Calculated properties

| formula | symmetry | functional | computed band gap [eV] | expt. |
|---|---|---|---|---|
| Mg6NiFeO8 | I4/mmm | r²SCANh | 2.2 | - |
| triclinic Rb₉Ti₂O₉ | P1̄, no. 2 | DFT (r2SCAN) | 1.6 | - |
| SiC2 | Pna21 | DFT (r2SCAN) | 2.4 | - |
| tetragonal Os₃Ga₂As₅ | I4/mmm, no. 139 | DFT (r2SCAN) | 0.0 | - |
| trigonal Ti₄IrSe₈ | P3̄m1, no. 164 | hybrid DFT (HSE06) | 0.0 | - |
| orthorhombic PbWTe₃ | Pnma, no. 62 | r²SCAN+rVV10 | 0.0 | - |
| tetragonal CsNi₈Cu₁₂Te₄ | P4/mmm, no. 123 | r²SCAN+rVV10 | 0.0 | - |
| CaY12Zr2MoO24 | P-1 | hybrid DFT (HSE06) | 1.5 | - |
| tetragonal Sr₄ThO₂(O₂)₄ | I4/m, no. 87 | hybrid DFT (HSE06) | 3.1 | - |
| triclinic Na₄W₅S₂₀ | P1, no. 1 | hybrid DFT (HSE06) | 2.2 | - |
| trigonal AsTe₃ | P321, no. 150 | hybrid DFT (HSE06) | 1.5 | - |
| tetragonal ordered Sn₀.₂₅Ge₀.₂₅Si₀.₅ | I4̄2d, no. 122 | hybrid DFT (HSE06) | 1.1 | - |
| triclinic Mg₂₂Ti₆O₂₇ | P1̄, no. 2 | hybrid DFT (HSE06) | 1.2 | - |
| rhombohedral Zn₁₅Hf₁₆RuO₄₈ | R3, no. 146 | hybrid DFT (HSE06) | 3.4 | - |
| triclinic (NH₄)₆Tl₃Mg₈RuF₂₇ | P1, no. 1 | hybrid DFT (HSE06) | 4.1 | - |
| monoclinic CuTa₂O₆ | P2₁/c, no. 14 | hybrid DFT (HSE06) | 3.5 | CuTa2O6 (phase not stated): band gap = 2.4 eV (approximate) |